First-principles data

crystal & space group & theory & result \\
\hline
C6H20CuNiO16 & P-1 & HSE06 & sizes of the largest moments within atomic spheres (Ni) 1.75 μB; sizes of the largest moments within atomic spheres (Cu) 0.78 μB \\
Mn4 O12 P3 Rb1 & Pnnm & HSE06 & sizes of the largest moments within atomic spheres (Mn) 4.24 μB \\